Calculations on CsLa3Pd2Te3 in P-3m1, no. 164 with r2SCAN+rVV10 yield a K_0 of 46 GPa.
With r2SCAN+rVV10, we obtain for La3Cu3Sb4 in R-3m a D_calc of 7.06 g/cm^3, an energy relative to competing phases of 104 meV atom⁻¹, an E_coh of 4.47 eV atom⁻¹ and a density of states at the Fermi energy of 0.10 per eV per atom.
With r2SCAN+U ΔSCF, scaled to measurement, we obtain for Y7H2O7F5 in P-1, no. 2 (site: Y5) a position of the lowest-energy 4f-5d absorption band of trivalent cerium of 2.74 eV.
With r2SCAN+rVV10, we obtain for In2Se5 in Cc, no. 9 a shear modulus of 10 GPa and a Young's modulus of 26 GPa.